Calculated properties

Within RPBE, copper impurity diffusion along the Σ7 [-111](321) STGB of FCC rhodium (remark: the same calculation in r2SCAN missed its lab check) is found to have a migration barrier of the pair of substitutional Cu and a vacancy on Rh sites (along [-111]) of 0.82 eV, a migration barrier of the pair of substitutional Cu and a vacancy on Rh sites (along [1-45]) of 0.82 eV and a migration barrier of the Cu interstitial or interstitialcy (along [-111]) of 1.49 eV.